Computed values

## BiSb₃Te₆, freestanding sheet
PBE results
ionization energy: 4.48 eV

## rhombohedral Fe₂OS (space group R3m, #160)
SCAN results
net spin moment: 0.00 μ_B/atom